Computed values

1. YFe (R-3m): r2SCAN+rVV10 (remark: metallic, and in good metals electrons carry most of the heat) bulk over shear modulus 1.61, longitudinal sound speed 3.53 km/s, transverse sound speed 2.06 km/s, mean sound speed 2.28 km/s, Debye temperature 239 K, minimum lattice thermal conductivity 0.53 W/(m K)
2. CaSnSeS (#25): r2SCAN+rVV10 bulk over shear modulus 1.73, longitudinal sound speed 4.42 km/s, transverse sound speed 2.52 km/s, mean sound speed 2.80 km/s, Debye temperature 284 K, minimum lattice thermal conductivity 0.61 W/(m K)
3. MgPtTeO6 (#102): r²SCAN bulk over shear modulus 2.11, longitudinal sound speed 6.57 km/s, transverse sound speed 3.54 km/s, mean sound speed 3.95 km/s, Debye temperature 531 K, minimum lattice thermal conductivity 1.5 W/(m K)
4. AgTe2S (#8): r2SCAN+rVV10 (remark: metallic, and in good metals electrons carry most of the heat) bulk over shear modulus 2.85, longitudinal sound speed 2.98 km/s, transverse sound speed 1.46 km/s, mean sound speed 1.64 km/s, Debye temperature 165 K, minimum lattice thermal conductivity 0.37 W/(m K)
5. SrPd2Al2 (#129): r²SCAN (remark: metallic, and in good metals electrons carry most of the heat) bulk over shear modulus 3.56, longitudinal sound speed 4.48 km/s, transverse sound speed 2.03 km/s, mean sound speed 2.29 km/s, Debye temperature 251 K, minimum lattice thermal conductivity 0.64 W/(m K)
6. KNaMnSi4O10 (#2): r2SCAN+U bulk over shear modulus 1.67, longitudinal sound speed 5.78 km/s, transverse sound speed 3.34 km/s, mean sound speed 3.71 km/s, Debye temperature 458 K, minimum lattice thermal conductivity 1.2 W/(m K)
7. Mg6AgAl2 (P-62m): r²SCAN (remark: metallic, and in good metals electrons carry most of the heat) bulk over shear modulus 2.13, longitudinal sound speed 5.50 km/s, transverse sound speed 2.96 km/s, mean sound speed 3.30 km/s, Debye temperature 362 K, minimum lattice thermal conductivity 0.86 W/(m K)
8. Ca3Si4 (#71): r²SCAN (remark: metallic, and in good metals electrons carry most of the heat) bulk over shear modulus 1.46, longitudinal sound speed 6.87 km/s, transverse sound speed 4.11 km/s, mean sound speed 4.55 km/s, Debye temperature 481 K, minimum lattice thermal conductivity 1.1 W/(m K)